formula  case  method  remark  result
a free-standing (001) film of 6 cation layers cut from tetragonal (P42/nmc) ZrO2  indexed on a 3.6 × 3.6 × 5.2 Å cell, with 2 × (O replaced by 2 F) on each face per 26 Å² cell  one-shot HSE06 on r2SCAN+rVV10 orbitals and geometries  not checked against measurements; it may have no barrier to the lower form; only metastable  surface energy (mean of both faces, relative to the crystal and free HF and H2O at 0 K) -0.84 J/m²; energy relative to the bulk monoclinic (P21/c) phase and free HF and H2O at 0 K -128.9 meV per cation; energy change from the bare film (per O replaced by 2 F, taking up HF and giving off H2O, negative if favorable) -1.700 eV; change in ionisation energy from the bare film (from the bulk band edge, mean of both faces) 0.60 eV
m-Hf0.5Zr0.5O2 (-111) slab in vacuum (P21/c, 4 cation layers)  Hf/Zr/Hf/Zr plane sequence, bare faces  r2SCAN on r2SCAN+rVV10 geometries  not checked against measurements  surface energy (mean of both faces) 1.20 J/m²; energy relative to the bulk monoclinic (P21/c) phase 410.1 meV per cation; magnitude of the difference between its faces' vacuum levels 0.00 eV
a free-standing (101) film of 7 cation layers cut from non-polar orthorhombic (Pbcn) HfO2  indexed on a 4.9 × 5.7 × 5.2 Å cell, bare  r2SCAN on r2SCAN+rVV10 geometries  not checked against measurements  surface energy (mean of both faces) 1.75 J/m²; energy relative to the bulk monoclinic (P21/c) phase 731.2 meV per cation; energy of the crystal that it was cut from relative to the bulk monoclinic (P21/c) phase 92.7 meV per cation; magnitude of the difference between its faces' vacuum levels 0.31 eV